Simulation summary

| Crystal | System | Theory | Remark | Electron affinity χ [eV] |
|---|---|---|---|---|
| GeSc2Se2Te2 | two-dimensional crystal | LDA | doubtful | 5.3 |
| yttrium lutetium chloride YLuCl6 | two-dimensional crystal, strained +1.5% along both in-plane axes | PBE | - | 3.1 |
| InGaSe2 | sheet, +1% uniaxial strain along a shortest lattice vector | PBEsol | doubtful | 4.5 |
| PbO | sheet | PBE | - | 2.0 |
| ordered Cd0.5Hg0.5Br2 | two-dimensional crystal, +3.2% in-plane uniaxial strain perpendicular to the shortest lattice vector | PBE+D3(BJ) | - | 5.0 |
| ordered Hf0.5Ti0.5Si0.5Ge0.5Te4 | two-dimensional crystal | PBE | doubtful | 4.1 |
| Ti2MoS4Se2 | two-dimensional crystal | PBEsol | doubtful | 6.1 |
| InBiPCl | sheet | PBE | doubtful | 5.2 |
| tungsten rhenium sulfide WRe2S6 | two-dimensional crystal | HSE06@PBE | - | 4.1 |
| ordered In0.5Ga0.5S | two-dimensional crystal | PBEsol | doubtful | 4.5 |
| NbOBrI | two-dimensional crystal | SCAN | - | 4.4 |
| GeSb2Te4 | two-dimensional crystal | PW91 | doubtful | 4.3 |
| Bi2InSbSe6 | sheet | r2SCAN+D3(BJ) | doubtful | 4.6 |
| ordered W0.5Mo0.5S2 | two-dimensional crystal, +2% in-plane uniaxial strain perpendicular to the shortest lattice vector | HSE06 | - | 4.0 |
| thallium bromide TlBr | two-dimensional crystal | PBE | - | 2.4 |
| potassium iodide KI | two-dimensional crystal, with the lattice vectors of TlI | LDA | - | 1.9 |
| NbSeI2 | sheet | r2SCAN | - | 4.6 |
| ordered SnS0.5Se0.5 | two-dimensional crystal, with the lattice vectors of Ge2SSe | PBEsol | - | 3.2 |
| GeSb2Se2Te2 | two-dimensional crystal | r2SCAN | doubtful | 4.6 |
| HfSSe | two-dimensional crystal, strained +1% along both in-plane axes | r2SCAN+rVV10 | - | 5.0 |
| ordered Sn0.75Ge0.25Te | two-dimensional crystal | r2SCAN+rVV10 | doubtful | 3.8 |
| molybdenum selenide MoSe2 | two-dimensional crystal | HSE06 | - | 3.8 |
| tungsten molybdenum selenide W2MoSe6 | two-dimensional crystal | LDA | - | 3.8 |
| molybdenum oxide MoO3 | two-dimensional crystal, strained +0.75% along both in-plane axes | PBEsol | - | 6.7 |